Task: estimate the HSE06 result for H interstitial near the amorphous Al₂O₃/amorphous InGaZnO₄ interface (6.5 Å inside a-InGaZnO₄ from interface 2, coordinated by 1 O (q = +1) or 2 Zn (q = -1)) (remark: one site in one model; shallow levels aren't counted).
Answer: stable charge q between the valence and conduction band edges of a-InGaZnO₄ 1 e

Q: What does HISS give for substitutional B on the Si site plus added H near the a-SiO₂/a-InGaZnO₄ heterointerface (interface model 2) (3.0 Å into the a-SiO₂ from interface 1) (remark: one site in one model; shallow levels aren't counted)?
A: The stable charge q between the valence and conduction band edges of a-InGaZnO₄ is 0.00 e.

Q: What does r2SCAN give for oxygen vacancy near the a-HfO₂/a-InGaZnO₄ interface (mixed Ga/In/Zn coordination (1/2/1), 2.8 Å inside a-InGaZnO₄ from interface 2) (remark: one site in one model; shallow levels aren't counted; the defect moves or rebonds away from this site; a lower structure may be missing)?
A: The stable charge q between the valence and conduction band edges of a-InGaZnO₄ is 2 e.